Calculated properties

At the HISS level, Mn on Sn's site in rutile SnO2 (P42/mnm) (net spin 3 μB at charge 0 and 4 μB at charge -1) (remark: this method missed its lab check) shows a (0/−1) defect level above the top of the valence band of 2.53 eV and a (0/−1) defect level below the bottom of the conduction band of 1.52 eV. At the DFT-r2SCAN level, an added Ni atom in a-Zr2Al2O7 (energetically preferred site of each cell, arithmetic mean over cells) (remark: not checked against measurements; a learned potential made the glass; charge or spin leaves the guest in some cells) shows a (+1/0) defect level above the top of the valence band of 3.27 eV and a (0/−1) defect level above the top of the valence band of 3.74 eV. According to DFT-HSE06, a nitrogen-for-oxygen substitution paired with interstitial hydrogen in zircon-type HfSiO4 (lowest-energy structure taken separately for each charge) (remark: not checked against measurements) has a (+2/0) defect level above the top of the valence band of 1.18 eV, a pressure coefficient of the (+2/0) transition level relative to the valence band maximum of -5 meV/GPa and a pressure coefficient of EC − ε(+2/0) of 30 meV/GPa. At the r2SCAN+rVV10+SOC level, Cl on an outer site of S in free-standing monolayer TiS3 (remark: such values missed their lab check) shows a (+1/0) defect level above the top of the valence band of 0.17 eV, a (+1/0) defect level below the bottom of the conduction band of 0.35 eV and an ε(+1/0) − E_vac of -5.41 eV. According to r2SCAN with HSE06 band edges, a niobium-for-boron substitution in Al7BN8 (Cm, No. 8) (ordered phase of the alloy) (remark: less sure for a partly filled d or f shell; the host's gap may be too narrow) has a (+2/+1) defect level above the top of the valence band of 2.60 eV, a (+2/+1) defect level below the bottom of the conduction band of 2.49 eV, a (+1/0) defect level above the top of the valence band of 3.23 eV and a (+1/0) defect level below the bottom of the conduction band of 1.86 eV. According to DD-r2SCAN, a magnesium-for-hafnium substitution paired with a tantalum-for-hafnium substitution in o-HfO2 (Pca21, No. 29) (lowest-energy structure taken separately for each charge) (remark: its two charges lie on unlike sites or axes; not checked against measurements) has a (−1/−2) defect level above the top of the valence band of 5.40 eV, a pressure coefficient of the (-1/-2) transition level relative to the valence band maximum of 21 meV/GPa and a pressure coefficient of EC − ε(-1/-2) of -10 meV/GPa. According to DD-r2SCAN, an iron-for-silicon substitution in sinoite (Si2N2O) (total magnetic moment 3 μB for q = +1 and 4 μB for q = 0) (remark: the spin is unsure) has a (+1/0) defect level above the top of the valence band of 1.05 eV and a (+1/0) defect level below the bottom of the conduction band of 6.99 eV. At the DFT-HSE06 level, a beryllium-for-silicon substitution paired with interstitial hydrogen in 4H-SiC (P63mc, No. 186) (lowest-energy structure taken separately for each charge) (remark: its two charges lie on unlike sites or axes; not checked against measurements) shows a (0/−1) defect level above the top of the valence band of 0.32 eV, a pressure coefficient of the (0/-1) transition level relative to the valence band maximum of -1 meV/GPa and a pressure coefficient of EC − ε(0/-1) of 3 meV/GPa.